Calculated properties

harmonic transition-state theory on rev-vdW-DF2 run on elementary step CHCHCCH* + O* → CHCHCC* + OH* on Ru(10-15) (remark: this method missed its lab check on barriers) finished: log10(kf/s⁻¹) at 200 °C, per site at unit coverages = 0.0, log10(kf/s⁻¹) at 300 °C, per site at unit coverages = 2.4, log10(kf/s⁻¹) at 400 °C, per site at unit coverages = 4.1, log₁₀(k_−1/s⁻¹), reverse step, per site with θ = 1 for each reacting adsorbate, T = 300 °C = 3.4